clean Si₀.₅Ge₀.₅(001)-2×1, band of the bend of SiH bonded to two Ge and Si (the higher in wavenumber of 2 such; one mode per cell) at the reacting site after the step BH3(g) → BH2* + H* (at the two atoms of one dimer (bare Si and bare Si)), 2.5 nm² cell | rev-vdW-DF2 (remark: the product may have lower forms) | harm. freq. 586 cm⁻¹